First-principles data

PBE0@PBE run on AlB3N4 [P-4m2, No. 115], (100) biaxial strain, ε = -0.75% finished: calculated energy band gap = 5.23 eV